Ba5CuC2O2 (Cmcm) by DFT (r2SCAN) → formation enthalpy -1.03 eV per atom
Mg2MnRuN4 (P21/m, #11) by DFT (r2SCAN) → formation enthalpy -0.58 eV per atom
Li2MgO2 (Ibca, #73), non-spin-polarized by r2SCAN+U → formation enthalpy -2.36 eV per atom
cobalt monoboride (Cmcm, #63) by DFT (r2SCAN) → formation enthalpy -0.27 eV per atom
BaYZrPdAu (I4/mmm) by DFT (r2SCAN) → formation enthalpy -0.65 eV per atom
Zn2TiMoN4 (P63mc, #186) by DFT (r2SCAN) → formation enthalpy -0.70 eV per atom
SrRh2Ge4 (Pm, #6) by DFT (r2SCAN) → formation enthalpy -0.58 eV per atom
CuCo(SCN)4 (P2/m, #10) by r2SCAN+rVV10 → formation enthalpy 0.19 eV per atom
CuGaP (F-43m, #216) by r2SCAN+rVV10 → formation enthalpy 0.17 eV per atom
LaYGa2O6 (I41/a, #88) by DFT (r2SCAN) → formation enthalpy -2.98 eV per atom
Ir2SiO7 (C2/c, #15) by DFT (r2SCAN) → formation enthalpy -1.34 eV per atom
RuIrSe4 (Pnma, #62) by r2SCAN+rVV10 → formation enthalpy -0.43 eV per atom
Ga3Te2 (R-3m, #166) by r2SCAN+rVV10 → formation enthalpy -0.31 eV per atom
GeSb2Se7 (R-3m, #166) by r2SCAN+rVV10 → formation enthalpy -0.03 eV per atom
Li3Mg3AlP4 (F-43m, #216) by r2SCANh → formation enthalpy -0.87 eV per atom
Ba2CuTe3 (C2/m, #12) by DFT (r2SCAN) → formation enthalpy -1.34 eV per atom
TiCo2Be (R-3m, #166) by DFT (r2SCAN) → formation enthalpy -0.22 eV per atom
MnPd5Pt3 (P31m) by DFT (r2SCAN) → formation enthalpy -0.21 eV per atom
Nb2Te5 (Cmcm, #63) by r2SCAN+rVV10 → formation enthalpy -0.45 eV per atom
Co3TiS5 (P-3m1), no spin by r2SCAN+rVV10 → formation enthalpy -0.81 eV per atom
BiGaO2 (P21/c) by r2SCAN+rVV10 → formation enthalpy -1.45 eV per atom
CaLa2ZrSe6 (Pnnm, #58) by DFT (r2SCAN) → formation enthalpy -2.01 eV per atom
Ga2B (Im-3, #204) by DFT (r2SCAN) → formation enthalpy 0.23 eV per atom
CoPd3Se (P21) by DFT (r2SCAN) → formation enthalpy -0.04 eV per atom
YMn3Au2 (P6/mmm, #191) by DFT (r2SCAN) → formation enthalpy -0.40 eV per atom
Zr2SnO6 (P42/mnm) by r2SCAN+rVV10 → formation enthalpy -3.11 eV per atom
LaSc2NbS6 (P21/c, #14) by r2SCAN+rVV10 → formation enthalpy -2.05 eV per atom
BaSnSb2S6 (P21/c, #14) by r2SCAN+rVV10 → formation enthalpy -0.85 eV per atom
Te2S3 (C2, #5) by r2SCAN+rVV10 → formation enthalpy 0.07 eV per atom
Al2HfN3 (P-3m1, #164) by DFT (r2SCAN) → formation enthalpy -1.43 eV per atom
V4SiAs4 (P21/m, #11) by r2SCAN+rVV10 → formation enthalpy -0.54 eV per atom
Cu3GaO6 (Pna21, #33) by DFT (r2SCAN) → formation enthalpy -0.89 eV per atom